Calculated properties

Bi2CoAlO6 (No. 146) / r2SCAN+U / ρ: 9.01 g/cm^3 / decomposition energy ΔEd (compound minus competing phases): 88 meV/atom
cadmium chloride (No. 166) / r2SCAN+D4 / ρ: 4.04 g/cm^3 / decomposition energy ΔEd (compound minus competing phases): -135 meV/atom; vs expt.: density 4.08 g/cm³